Calculated properties

At the DFT (r2SCAN) level, Sr2BaIn (P4mm) (on the lattice of Sr2BaAl) shows a lowest zone-center optical phonon frequency (negative if imaginary) of 49.90 cm-1.

According to PET-OMAD-S (machine-learned potential), MoNi5 (Cmmm) (under an applied pressure of 2 GPa) has a lowest zone-center optical phonon frequency (negative if imaginary) of 175.1 cm-1.

According to DFT-PBEsol, Co5In (P-62m) has a lowest zone-center optical phonon frequency (negative if imaginary) of 129.6 cm-1.

At the hybrid DFT (HSE06) level, K2MgNa2P4Zn3 (Fmm2) (+1% strain applied along the [100] axis) shows a lowest zone-center optical phonon frequency (negative if imaginary) of 93.51 cm-1.

At the rev-vdW-DF2 level, CdMgSe2 (P4/mmm) shows a lowest zone-center optical phonon frequency (negative if imaginary) of 50.44 cm-1.

According to optPBE-vdW, As2Nb (C2/m) (+1.5% (001) biaxial strain, out-of-plane dimension fixed) has a lowest zone-center optical phonon frequency (negative if imaginary) of 121.8 cm-1.

According to DFT (r2SCAN), AlFe4Si2V (R-3m) has a lowest zone-center optical phonon frequency (negative if imaginary) of 212.0 cm-1.

At the r²SCAN+D4 level, SrAg2Se2 (P-3m1) shows a lowest zone-center optical phonon frequency (negative if imaginary) of 52.28 cm-1.

At the r²SCAN+D3(BJ) level, SeTeTi (P-3m1) (fixed HfSeTe cell) shows a lowest zone-center optical phonon frequency (negative if imaginary) of 17.04 cm-1.

At the PET-OMat-S (machine-learned potential) level, Ge3Nb2 (I4/mmm) shows a lowest zone-center optical phonon frequency (negative if imaginary) of 97.37 cm-1.

According to PET-OMAD-S (machine-learned potential), Be2MgSe5Zn2 (R3m) has a lowest zone-center optical phonon frequency (negative if imaginary) of 33.63 cm-1, a directionally averaged lattice thermal conductivity κ_L at room temperature of 11.23 W m⁻¹ K⁻¹, a κ_L perpendicular to c at room temperature of 13.81 W m⁻¹ K⁻¹, a lattice contribution to the c-axis thermal conductivity at room temperature of 6.064 W m⁻¹ K⁻¹ and an average lattice thermal conductivity of the isotopically pure crystal at room temperature of 12.10 W m⁻¹ K⁻¹.

At the DFT-PBEsol level, BBr2MgO3TlZn (R3) shows a lowest zone-center optical phonon frequency (negative if imaginary) of 26.83 cm-1, a mean electronic dielectric constant ε_∞ of 3.192, an orientationally averaged refractive index in the long-wavelength limit of 1.786 and an extraordinary minus ordinary refractive index of -0.066.

At the PET-MAD-S 1.6 (machine-learned potential) level, HgRu2V (Fm-3m) (under an applied pressure of 10 GPa) shows a lowest zone-center optical phonon frequency (negative if imaginary) of 121.8 cm-1.

At the DFT-PBEsol level, SSe2TeZn4 (Amm2) shows a lowest zone-center optical phonon frequency (negative if imaginary) of 43.99 cm-1.

At the r²SCAN+D3(BJ) level, BeMg3O4 (I-42m) shows a lowest zone-center optical phonon frequency (negative if imaginary) of 281.7 cm-1, a mean electronic dielectric constant ε_∞ of 2.897, an orientationally averaged refractive index in the long-wavelength limit of 1.702 and an extraordinary minus ordinary refractive index of 0.011.

According to DFT (r2SCAN), Ge4SSe4Sn (R3m) (-3% uniaxial deformation along [0001], cell otherwise fixed) has a lowest zone-center optical phonon frequency (negative if imaginary) of 39.20 cm-1.